DFT results

1. amorphous SiO₂ film on amorphous InGaZnO₄, O atom (bonded to 2 Ga at 1.81 to 1.85 Å and 2 Zn at 2.18 to 2.27 Å; 3.3 Å from the defect's centre; 3.5 Å into the amorphous InGaZnO4 from the interface) at an O vacancy with added Cl (charge +1; 2.5 Å into the amorphous InGaZnO4 from the interface) in a stack: HSE06 ΔSCF (remark: atoms' shifts narrowly missed their lab check; one small model of the interface; includes a wider rearrangement of the stack) core-level O 1s binding-energy shift (relative to the same atom without the defect) 0.47 eV
2. Ir [Fm-3m], solute Ag on the (111) surface, unreconstructed, with the B step (close-packed, with a triangular microfacet), on the vicinal (332) surface with terraces 12.5 Å wide, one Ag per 8.1 Å of step: RPBE on rescaled PBEsol geometries (remark: the same calculation in r2SCAN+rVV10 missed its lab check; a single point with large forces left, so relaxing it would change the energy) binding energy to the step (from its best terrace site to its best step site, positive if it gathers at steps) 0.30 eV, change in the step energy per length (on moving the Ag from the terrace to the step) -36 meV/Å, log10 of the ratio of its best step site's occupancy to its best terrace site's (dilute Boltzmann estimate at 25 °C) 5.1, log10 of the ratio of its best step site's occupancy to its best terrace site's (dilute Boltzmann estimate at 200 °C) 3.2, log10 of the ratio of its best step site's occupancy to its best terrace site's (dilute Boltzmann estimate at 400 °C) 2.3